Calculated properties

1. InAlTe3 (100) surface [P21/c], 12.4-Å-thick slab: HSE06 hybrid DFT theoretical electronic band gap 1.69 eV